DFT results

Within r2SCAN, Mn2Ni3Si (space group P63/mmc) is found to have a density of states within about 0.4 eV of the Fermi level of 0.466 states/eV per atom, a spin polarisation near the Fermi level of -9.87 % and a largest spin moment on one atom of 3.942 μB.

A neutral Pt monovacancy (VPt) (11-fold site) in Ga4Pt6La (space group P-6m2, #187) (33-atom supercell) was studied in HISS, where its density of states within about 0.4 eV of the Fermi level equals 0.316 states/eV per atom.